Computed values

low-cristobalite SiO2 (101) facet terminated by single silanols at 4.9/nm², N atom (in C6H18HfMgN3O; bonded to 2 C and Hf; one of 2 alike) of the adsorbed product of the step Mg-O-H* + Hf(NMe2)4 → Mg-O-Hf(NMe2)3* + HNMe2 (earlier: MgCp2 binds at O-H and loses Cp as CpH, then H2O replaces the grafted group's Cp with OH, releasing CpH), coverage 0.61 per nm² by PBEsol ΔSCF on r²SCAN+rVV10 geometries (remark: its lab check passed, but had no case like this; the product may have lower forms) → core-level N 1s binding energy (from the vacuum level of the adsorbate-free surface, calibrated to one measured line) 403.66 eV
gaseous HfI4 in the saturated vapor over solid HfI4, chain structure, space group C2/c, 4 formula units per primitive cell by rev-vdW-DF2 (remark: this method missed its lab check on differences between like compounds; melting and decomposition are ignored; the crystal's vibrations may need more k-points; this functional's sublimation energies depend on the pseudopotentials) → mole fraction (at the temperature where the vapor pressure is 1 Torr) 1